* freestanding ZrO2 membrane with (100) faces and 6 cation layers, derived from the antipolar orthorhombic Pbca polymorph, indexed with a = 10.1 Å, b = 5.3 Å, c = 5.1 Å, no adsorbates: one-shot HSE06 on r²SCAN+rVV10 orbitals and geometries (remark: this method missed its lab check; the k-mesh can miss a band edge) ionisation energy (from the bulk band edge, mean of both faces) 8.52 eV
* a free-standing (100) film of 8 cation layers cut from polar orthorhombic (Pca21) HfO2, polar axis c, with 2 × (O replaced by 2 F) on each face per 25 Å² cell: one-shot HSE06 on r²SCAN+rVV10 orbitals and geometries (remark: not checked against measurements; the k-mesh can miss a band edge) ionisation energy (mean of both faces) 10.29 eV, electron affinity (mean of both faces) 3.99 eV, calculated band gap (counting any surface states) 6.30 eV
* a free-standing (100) film of 6 cation layers cut from monoclinic (P21/c) Hf0.5Zr0.5O2, Hf and Zr in alternate planes, with 1 × (O replaced by 2 F) on each face per 27 Å² cell: one-shot HSE06 on r²SCAN+rVV10 orbitals and geometries (remark: this method missed its lab check; the k-mesh can miss a band edge) ionisation energy (from the bulk band edge, face with the higher vacuum level) 9.83 eV, ionisation energy (from the bulk band edge, face with the lower vacuum level) 9.72 eV